- the product complex of the gas-phase ligand exchange IrF6 + BCl3 → IrClF5 + BCl2F, quartet: PBE0-D3(BJ)//ωB97X-D3(BJ) (remark: not checked against measurements; strong spin-orbit coupling is left out) 298 K enthalpy referenced to the isolated reactants -101.0 kJ mol⁻¹
- exit-channel complex of the gas-phase CH3CH2SH + Si(O)(OSiH3)3 → CH3CHSH + Si(OH)(OSiH3)3 reaction, doublet; second reactant: a molecular model of a non-bridging oxygen, which is an Si-O radical; surface modeled: silica: PW6B95-D3(BJ)//ωB97X-D3(BJ) (remark: not checked against measurements) 298 K enthalpy referenced to the isolated reactants -145.3 kJ mol⁻¹
- prereaction complex for the ligand exchange SiHCl3(g) + Al(C2H5)3(g) → SiCl3CH2CH3(g) + AlH(C2H5)2(g), spin multiplicity 1: PBE0-D3(BJ)//ωB97X-D3(BJ) (remark: not checked against measurements) 298 K enthalpy referenced to the isolated reactants -24.2 kJ mol⁻¹
- exit-channel complex of the gas-phase Zn(CH3)2 + AlH3 → ZnH(CH3) + AlH2(CH3) ligand exchange, spin multiplicity 1: ωB97M-V//ωB97X-D3(BJ) (remark: not checked against measurements) 298 K enthalpy referenced to the isolated reactants -111.3 kJ mol⁻¹